First-principles data

Q: What does r2SCAN+rVV10 give for a-Hf0.76Si0.24O2 (remark: a learned potential made the glass)?
A: The average Born effective charge of Hf is 4.86 e, the average Born effective charge of O is -2.27 e and the average Born effective charge of Si is 3.58 e.

Task: estimate the r2SCAN+rVV10 result for a-Ga0.28Ge0.29Te0.26Se0.17 (remark: a learned potential made the glass).
Answer: average Born effective charge of Ga 2.22 e, average Born effective charge of Ge 0.75 e, average Born effective charge of Se -2.29 e and average Born effective charge of Te -1.76 e

Task: estimate the r2SCAN+rVV10 result for a-Si0.12As0.17Sb0.27Se0.44 (remark: a learned potential made the glass).
Answer: average Born effective charge of As -0.23 e, average Born effective charge of Sb 1.74 e, average Born effective charge of Se -1.67 e and average Born effective charge of Si 2.40 e

Task: estimate the r2SCAN+rVV10 result for a-Nb0.73La0.2Si0.07O2.265 (remark: a learned potential made the glass).
Answer: average Born effective charge of La 4.55 e, average Born effective charge of Nb 5.80 e, average Born effective charge of O -2.40 e and average Born effective charge of Si 3.99 e

Q: What does r2SCAN+rVV10 give for a-Si0.47B0.34P0.19O1.925 (remark: a learned potential made the glass)?
A: The average Born effective charge of B is 2.36 e, the average Born effective charge of O is -1.55 e, the average Born effective charge of P is 3.36 e and the average Born effective charge of Si is 3.29 e.

Task: estimate the r2SCAN+rVV10 result for a-Si0.6Ca0.3Al0.1O1.65 (remark: a learned potential made the glass).
Answer: average Born effective charge of Al 2.67 e, average Born effective charge of Ca 2.35 e, average Born effective charge of O -1.71 e and average Born effective charge of Si 3.10 e

Q: What does r2SCAN+rVV10 give for 95.3SiO2·4.7La2O3 glass (remark: a learned potential made the glass; the cells have voids)?
A: The average Born effective charge of La is 3.70 e, the average Born effective charge of O is -1.68 e and the average Born effective charge of Si is 3.27 e.

Task: estimate the r2SCAN+rVV10 result for amorphous Zn56Sn24Ga20 oxide (remark: a learned potential made the glass).
Answer: average Born effective charge of Ga 2.92 e, average Born effective charge of O -2.04 e, average Born effective charge of Sn 3.91 e and average Born effective charge of Zn 2.15 e

Q: What does r2SCAN+rVV10 give for a-Ge0.29Si0.3Se0.22S0.19 (remark: a learned potential made the glass)?
A: The average Born effective charge of Ge is 0.89 e, the average Born effective charge of S is -1.78 e, the average Born effective charge of Se is -1.53 e and the average Born effective charge of Si is 1.44 e.

Task: estimate the r2SCAN+rVV10 result for amorphous Ta52Ba19Ga17Ge12 oxide (remark: a learned potential made the glass).
Answer: average Born effective charge of Ba 2.86 e, average Born effective charge of Ga 3.21 e, average Born effective charge of Ge 3.59 e, average Born effective charge of O -2.23 e and average Born effective charge of Ta 5.59 e

Task: estimate the r2SCAN+rVV10 result for amorphous Si62Ba38 oxide (remark: a learned potential made the glass).
Answer: average Born effective charge of Ba 2.63 e, average Born effective charge of O -1.80 e and average Born effective charge of Si 3.10 e

Q: What does r2SCAN+rVV10 give for amorphous Ge24As7Se40Te29 (remark: a learned potential made the glass)?
A: The average Born effective charge of As is 1.22 e, the average Born effective charge of Ge is 2.35 e, the average Born effective charge of Se is -1.32 e and the average Born effective charge of Te is -0.37 e.

Task: estimate the r2SCAN+rVV10 result for amorphous Hf85Lu9Sr6 oxide (remark: a learned potential made the glass).
Answer: average Born effective charge of Hf 4.93 e, average Born effective charge of Lu 3.78 e, average Born effective charge of O -2.47 e and average Born effective charge of Sr 2.66 e

Task: estimate the r2SCAN+rVV10 result for amorphous As19Se81 (remark: a learned potential made the glass).
Answer: average Born effective charge of As 1.72 e and average Born effective charge of Se -0.39 e

Q: What does r2SCAN+rVV10 give for amorphous Ge44Si21Te23Se12 (remark: a learned potential made the glass)?
A: The average Born effective charge of Ge is 0.87 e, the average Born effective charge of Se is -2.00 e, the average Born effective charge of Si is 0.94 e and the average Born effective charge of Te is -1.55 e.

Q: What does r2SCAN+rVV10 give for a-Ga0.14As0.24Sb0.14Se0.48 (remark: a learned potential made the glass)?
A: The average Born effective charge of As is 0.54 e, the average Born effective charge of Ga is 2.57 e, the average Born effective charge of Sb is 2.65 e and the average Born effective charge of Se is -1.77 e.